Simulation summary

| compound | case | theory | remark | result |
|---|---|---|---|---|
| reaction MoH2Cp2* + H* → MoHCp2* + H2* on Mo(110) | - | harmonic transition-state theory on optB88-vdW//rev-vdW-DF2 | the same calculation in rev-vdW-DF2 missed its lab check on barriers; an adsorbate's ring lies on the surface, and has nearly left its metal; the barrier may be far too high, as the path may not begin at the reactant's lowest pose; probably too high; only an estimate, as no saddle converged | common logarithm of the rate constant of the forward reaction in s⁻¹ per site, at 200 °C and unit coverages -14.3; common logarithm of the rate constant of the forward reaction in s⁻¹ per site, at 300 °C and unit coverages -8.9; common logarithm of the rate constant of the forward reaction in s⁻¹ per site, at 400 °C and unit coverages -5.1; log10 of the reverse reaction rate per site in s⁻¹ at unit coverages and 300 °C -2.8 |
| reaction Ru(CH3)Cp(CO)2* → Ru(cyclo[CCHCHCHCH])(CH3)(CO)2* + H* on Ru(0001) precovered with 6.3 CH3 per nm² | surface cell area 1.59 nm² | harmonic transition-state theory on r2SCAN+rVV10//rev-vdW-DF2 | the same calculation in rev-vdW-DF2 missed its lab check on clean surfaces' barriers; the layer rearranges into a higher form than its reference, and a lower one may exist; the search may have missed a lower arrangement of the layer; may be too fast, as any rise to the separated fragments isn't counted | log10(k<sub>1</sub>/s⁻¹), forward step, T = 200 °C 8.6; log10(k<sub>1</sub>/s⁻¹), forward step, T = 300 °C 9.3; log10(k<sub>1</sub>/s⁻¹), forward step, T = 400 °C 9.9 |